At the GGA-PBEsol level, tetragonal Cs5AuO2S (P4/mmm) shows a formation energy of -1.04 eV per atom. At the PET-OMat-S (machine-learned potential) level, rhombohedral In4Al3P6Sb (R3m) shows a bulk modulus B of 62 GPa. According to r2SCANh, orthorhombic PbZn3Se2Te2 (Pmm2) (in the unit cell of CdZn3Se2Te2) has a calculated energy band gap of 1.47 eV. According to r²SCAN, tetragonal HfPtCuIn (P4_2/mmc) has a mass per unit volume of 13.30 g cm⁻³ and an average nearest-neighbor distance ⟨dNN⟩ of 2.824 Å.